Crystal & Symmetry & Case & Theory & Remark & Result & measured \\
\hline
tungsten molybdenum telluride WMoTe4 & #31 & two-dimensional (2D) nanosheet, 1 layer & PBE & - & work function 4.43 eV & - \\
CsRbTl2Bi4O8 & #5 & - & PBE & - & energy of mixing from RbTlBi2O4 and CsTlBi2O4 in the C2 structure 1.512 meV/atom & - \\
trirutile cobalt tantalate & - & neutral O vacancy (V_O) (site 1 of 2), 36-atom cell & r²SCAN & - & net spin moment of the cell 10 μB; largest spin moment on one atom 2.557 μB & - \\
Al3NPSb & #8 & neutral P vacancy (V_P), 36-atom cell, from the pure elements & r²SCAN & - & formation energy 3.45 eV & - \\
B2CS & #160 & (11-20) face, 5.8 Å film & PBEsol & - & theoretical band gap 0.50 eV & - \\
TiNb2N3 & Cmcm & (010) surface, 15.3 Å film & r²SCAN & - & work function 3.71 eV & - \\
tin platinum selenide SnPtSe4 & #12 & two-dimensional (2D) nanosheet, 2 layers & PBE & - & electron affinity 4.73 eV & - \\
SiGe & #156 & As dopant on a Ge site (As_Ge), 1 in 18 & LAK & - & theoretical widest gap near the Fermi level 0.659 eV; theoretical gap between filled and empty levels 0.000 eV & Si0.5Ge0.5 (alloy, amorphous): optical gap = 1.43 eV (film, hydrogenated a-Si,Ge:H, about 50 at.% Ge, magnetron sputtered, Tauc plot) \\
zirconium titanium silicide ZrTiSi2 & #26 & - & PBEsol & - & density of states within about 0.4 eV of the Fermi level 0.372 states/eV per atom & - \\
SnGeSeTe & #160 & (11-20) face, 4.2 Å film & HSE06@PBE & - & theoretical smallest direct gap 1.611 eV & - \\
WSiGe & #59 & (010) face, 4.0 Å film & PBE & - & surface energy 1.80 J/m2 & - \\
lithium silver sulfide LiAgS & #139 & - & PBE & - & volume 23.1 Å³/atom & - \\
Fe2CoNi intermetallic & #123 & - & PBEsol & - & density of states within about 0.4 eV of the Fermi level 1.106 states/eV per atom; spin polarisation near the Fermi level -23.94 %; shear modulus (Hill average) 72.96 GPa; Young's modulus (Hill average) 191.5 GPa; elastic constant C11 203.3 GPa; elastic constant C12 123.3 GPa & - \\
yttrium silver silicide YAgSi & #189 & - & LDA & - & theoretical band gap 0.00 eV & - \\
SnGeS4 & #88 & two-dimensional (2D) nanosheet, 3 layers & r²SCAN+D3(BJ) & - & electron affinity 4.58 eV & - \\
BiSbSeTe2 & #160 & two-dimensional (2D) nanosheet, 3 layers & HSE06 & doubtful & ionization energy 5.20 eV & - \\
Cd2P3I & #15 & - & PBE+D3(BJ) & doubtful: it includes the strain energy of another functional's geometry & formation energy -0.32 eV/atom & - \\
niobium tungsten selenide NbWSe4 & #187 & neutral antisite Nb on the W sublattice (Nb_W), 24-atom cell, from the pure elements & r²SCAN & doubtful: it includes the strain energy of another functional's geometry & formation energy -1.12 eV & - \\
CsRbGeF6 & #216 & neutral Cs vacancy (V_Cs), 36-atom cell, from the pure elements & PBEsol & doubtful: it includes the strain energy of another functional's geometry & formation energy 7.90 eV & - \\
germanium & #139 & (101) face, 10.3 Å film, hydrogen-capped & LDA & - & ionization energy 4.48 eV & - \\
calcium silver germanide CaAgGe & #189 & - & r²SCAN & - & lattice constant a 7.079 Å; lattice constant c 4.446 Å & - \\
zirconium tantalum carbide ZrTa5C6 & #164 & neutral Ta vacancy (V_Ta) (site 1 of 3), 36-atom cell & PBE & - & density of states within about 0.4 eV of the Fermi level 0.284 states/eV per atom & - \\
RuCoSi2Sb2 & R3m & (11-20) surface, 4.2 Å film & PBEsol & - & density of states within about 0.2 eV of the Fermi level 0.543 states/eV per atom & - \\
Ti8C5 & R-3m & - & r²SCAN & - & volume 12.4 Å³/atom & - \\
rhombohedral indium monoselenide & - & Cd dopant on an In site (Cd_In) (site 1 of 2), 1 in 14 & r²SCAN+rVV10 & - & theoretical widest gap near the Fermi level 0.590 eV; theoretical gap between filled and empty levels 0.000 eV & undoped InSe (γ, R3m): band gap = 1.25 eV (single crystal, 298 K, PL peak energy, exfoliated multilayer flake about 20 nm thick, photoluminescence) \\
indium gallium aluminum oxide InGa2AlO6 & #8 & neutral Ga vacancy (V_Ga) (6-fold site), 30-atom cell, from the pure elements & PW91 & doubtful: it includes the strain energy of another functional's geometry & formation energy 8.26 eV & - \\
α-hafnium & - & (10-10) face, 8.2 Å film & PBEsol & - & mean distance to the nearest neighbour 3.024 Å; distance between the film's outermost nuclei 6.163 Å; shortest distance between two atoms 3.022 Å & - \\
boron nitride & #187 & two-dimensional (2D) nanosheet, 2 layers & PBEsol & doubtful & electron affinity 1.57 eV & BN (cubic, F-43m): electron affinity = -0.3 eV \\
ruthenium cobalt nickel silicide RuCoNi2Si8 & #10 & Zn dopant on a Ni site (Zn_Ni) (site 2 of 2), 1 in 4 & PBE & - & substitution energy 2.44 eV & - \\
VTaC2 & R-3m & (10-10) surface, 4.4 Å film & PBE & - & density of states within about 0.2 eV of the Fermi level 0.591 states/eV per atom & - \\
magnesium zinc oxide MgZn3O4 & #156 & (11-20) face, 4.9 Å film & PBE & - & surface energy 1.02 J/m2 & - \\
Zn3SSe2 & #36 & (100) face, 5.9 Å film & PBEsol & - & electron affinity 3.60 eV & - \\